Simulation summary

At the PBEsol ΔSCF on r²SCAN+rVV10 geometries level, a surface Ru atom (bonded to H, 6 Al and 4 Ru, and to 2 C and Pt of the adsorbate; 0.5 Å above the adsorbate-free surface's top heavy atom) beside intact adsorbed Pt(MeCp)Me3 on bare RuAl(110) (coverage 1.00 per nm²) (remark: its lab check passed, but had no case like this; partly dissociated, with a bond stretched by over 18%; at best metastable, as a reacted form is lower) shows a Ru 3d5/2 core-level shift with respect to the substrate line of 0.68 eV.